Computed values

Ti (0001) on a Bi2O3 (−101) (bismite structure) substrate | r²SCAN+rVV10 with HSE06 band edges (remark: the interface didn't stay intact) | n-type Schottky barrier height: 1.06 eV